First-principles data

Si(100)-(2×1), with one H on each dimer atom, carrying the product of Si-H* + MoCp2H2 → Si-MoH2(C5H5)* + CpH, H2 adsorbed, simulation cell cross-section 1.18 nm² / transition-state theory on optB88-vdW//r2SCAN+rVV10 (remark: not checked against measurements; the precursor's own reaction is doubtful) / log10 k$_{des}$ (k$_{des}$ in s⁻¹) for desorption of the intact molecule at 150 °C 11.4 / log10 k$_{des}$ (k$_{des}$ in s⁻¹) for desorption of the intact molecule at 250 °C 11.4 / log10 k$_{des}$ (k$_{des}$ in s⁻¹) for desorption of the intact molecule at 350 °C 11.4 / log10 k$_{des}$ (k$_{des}$ in s⁻¹) for desorption of the intact molecule at 450 °C 11.3